| crystal | case | theory | remark | min. O-Al bond distance [Å] | longest O–Al bond [Å] | O–Si bond length to the adsorbate [Å] |
|---|---|---|---|---|---|---|
| bare α-Al2O3(0001) | surface O atom (bonded to 2 Al, and to Si of the adsorbate; 0.2 Å above the adsorbate-free surface's top heavy atom; one of 2 alike) beside the adsorbed product of the step SiCl3* → SiCl2* + Cl* (earlier: Si2Cl6 dissociates at its bond to SiCl3; SiCl3 = trichlorosilyl), coverage 0.73 per nm² | r2SCAN+rVV10 | the product may have lower forms | 1.89 | 2.04 | 1.64 |